Calculated properties

- MoRhCoCu intermetallic in #216: r²SCAN-L (remark: not the ground state) net magnetic moment μ 0.29 μ_B/atom
- Zr5Se4 (zirconium selenide) in #87: LAK D(E) averaged from about 0.2 eV below to about 0.2 eV above E_F 0.621 states/eV per atom
- Ga4B3N6P in R3m: DFT-r2SCAN V/N 10.0 A^3/atom
- Y2W intermetallic in #139: SevenNet-0 (machine-learned potential) (remark: without LO-TO splitting) highest-frequency Γ mode without LO–TO splitting 182 cm^-1